Simulation summary

Compound; Symmetry; Functional; Result
AuAgCl6; P312, trigonal; hybrid DFT (HSE06); calculated E_g 0.81 eV
Zr2InZn; P4/mmm, tetragonal; hybrid DFT (HSE06); "elastic stiffness c13 83.77 GPa; elastic stiffness c33 140.3 GPa; elastic stiffness c44 70.79 GPa; Poisson's ratio (Hill) 0.334; longitudinal wave velocity of the polycrystalline aggregate 4.513 km s⁻¹; speed of sound (shear waves, polycrystal) 2.253 km s⁻¹"
Mg2CdZnSe4; R3m, rhombohedral; MACE-MPA-0 (machine-learned potential); wavenumber of the lowest-lying optical phonon at the Brillouin zone centre (negative if imaginary) 36.13 cm-1
Cd6Hg2Se5Te3; P3m1, trigonal; hybrid DFT (HSE06); E_form -0.59 eV/atom